{"compound": "ZnRh2O4", "space_group": "Fd-3m", "method": "DD-RSH-CAM with spin-orbit coupling", "calculated minimum direct energy gap less the fundamental gap with the dielectric-dependent range-separated hybrid DD-RSH-CAM [eV]": 0.00}
{"compound": "barium zinc oxysulfide", "space_group": "Cmcm", "method": "DD-RSH-CAM with spin-orbit coupling", "calculated minimum direct energy gap less the fundamental gap with the dielectric-dependent range-separated hybrid DD-RSH-CAM [eV]": 0.35}